DFT results

- zinc blende AlP (space group #216), indium incorporated on the aluminum sublattice (In$_\text{Al}$), charge state q = 0: DFT-HSE06 separation between the indium atom and each of its 4 nearest phosphorus atoms 2.51 Å, radial force constant k$_r$ between In and each of its 4 nearest P neighbours 6.7 eV/Å²
- zinc-blende InP (space group F-43m): DFT-HSE06 separation between the indium atom and each of its 4 nearest phosphorus atoms 2.56 Å, radial force constant k$_r$ between In and each of its 4 nearest P neighbours 5.8 eV/Å²